DFT results

* F12 Nb2 Sn1 (space group P-3, #147), nonmagnetic calculation: r2SCAN+rVV10 volume 14.6 Å^3/atom